DFT-r2SCAN predicts that CaAgAsO₄ [Cmcm] (at T = 300 K) has a lattice thermal conductivity within one 100 nm grain (a) of 2.0 W/(m K), a lattice thermal conductivity within one 100 nm grain (b) of 1.7 W/(m K) and a lattice thermal conductivity within one 100 nm grain (c) of 3.8 W/(m K).